Computed values

Q: What does MACE-MPA-0 (machine-learned potential) give for monoclinic CuTa<sub>6</sub>C<sub>3</sub>S<sub>6</sub> in C2/m?
A: The E<sub>form</sub> is -0.88 eV/atom.

Q: What does PBEsol give for MgCr5Se8 in F-43m?
A: The E<sub>form</sub> is -0.52 eV/atom.

Task: estimate the PBEsol result for orthorhombic intermetallic Sc<sub>3</sub>Hf<sub>2</sub>TaRu<sub>6</sub> in Cmmm.
Answer: E<sub>form</sub> -0.66 eV/atom

Q: What does rVV10 give for InSnCrF6 in P3?
A: The E<sub>form</sub> is -2.44 eV/atom.

Q: What does PBEsol give for hexagonal iron thallium germanide Fe<sub>3</sub>TlGe<sub>2</sub> in P6/mmm (remark: not the ground state)?
A: The E<sub>form</sub> is -0.03 eV/atom.

Q: What does BLYP give for cubic intermetallic CaCuBi in F-43m (remark: doubtful: it includes the strain energy of another functional's geometry)?
A: The E<sub>form</sub> is -0.52 eV/atom.

Q: What does r2SCAN give for orthorhombic ordered Mg<sub>0.2</sub>Cd<sub>0.4</sub>Hg<sub>0.4</sub>Se in C222<sub>1</sub>?
A: The E<sub>form</sub> is -0.68 eV/atom.

Task: estimate the PBEsol result for rhombohedral Pb<sub>4</sub>GeSe<sub>3</sub>Te<sub>2</sub> in R-3m.
Answer: E<sub>form</sub> -0.39 eV/atom

Task: estimate the RPA@r2SCAN result for monoclinic AlBN<sub>2</sub> in P2<sub>1</sub>/m.
Answer: E<sub>form</sub> 0.15 eV/atom

Q: What does PBEsol give for monoclinic Co<sub>8</sub>BC<sub>3</sub> in C2/m (ferromagnetic order)?
A: The E<sub>form</sub> is 0.00 eV/atom.

Task: estimate the r2SCAN result for orthorhombic Zr<sub>2</sub>BN in Cmcm.
Answer: E<sub>form</sub> -1.38 eV/atom

Task: estimate the PET-OMat-S (machine-learned potential) result for NpP2 in P4/nmm.
Answer: E<sub>form</sub> -0.71 eV/atom

Task: estimate the HSE06 result for tetragonal hafnium titanium germanide HfTiGe in P4/nmm (remark: doubtful: it includes the strain energy of another functional's geometry).
Answer: E<sub>form</sub> -0.75 eV/atom

Task: estimate the r2SCAN result for rhombohedral ordered Mg<sub>0.75</sub>Cd<sub>0.25</sub>O in R-3m.
Answer: E<sub>form</sub> -2.55 eV/atom

Task: estimate the PET-OMat-S (machine-learned potential) result for monoclinic strontium copper nickel phosphide SrCuNiP<sub>2</sub> in C2.
Answer: E<sub>form</sub> -0.68 eV/atom

Task: estimate the r2SCAN result for trigonal MoHf<sub>2</sub>Se<sub>3</sub>Te<sub>3</sub> in P3m1 (remark: doubtful: it includes the strain energy of another functional's geometry).
Answer: E<sub>form</sub> -0.88 eV/atom

Q: What does N12 give for Ni6Cu2Sn4BiSb in P1 (remark: doubtful: it includes the strain energy of another functional's geometry)?
A: The E<sub>form</sub> is -0.20 eV/atom.

Q: What does PET-OMAD-S (machine-learned potential) give for trigonal tantalum niobium vanadium carbide TaNb<sub>6</sub>VC<sub>4</sub> in P3m1?
A: The E<sub>form</sub> is -0.54 eV/atom.

Q: What does PBEsol give for trigonal Zn<sub>5</sub>CdSe<sub>2</sub>Te<sub>4</sub> in P3m1?
A: The E<sub>form</sub> is -0.44 eV/atom.

Q: What does revTPSS give for monoclinic zirconium titanium vanadium carbide ZrTi<sub>2</sub>VC<sub>4</sub> in C2/m (remark: doubtful: it includes the strain energy of another functional's geometry)?
A: The E<sub>form</sub> is -0.83 eV/atom.

Q: What does HSE06 give for monoclinic intermetallic Au<sub>4</sub>Ag<sub>2</sub>Bi<sub>3</sub> in C2/m?
A: The E<sub>form</sub> is 0.07 eV/atom.

Task: estimate the LAK result for C6H8Cl2N2Pt in P2/c (remark: doubtful: it includes the strain energy of another functional's geometry).
Answer: E<sub>form</sub> -0.32 eV/atom

Q: What does LDA give for hexagonal hafnium zirconium molybdenum nitride Hf<sub>2</sub>ZrMo<sub>3</sub>N<sub>6</sub> in P-62m?
A: The E<sub>form</sub> is -1.34 eV/atom.

Q: What does BEEF-vdW give for HfTiSe4 in C2/m?
A: The E<sub>form</sub> is -1.20 eV/atom.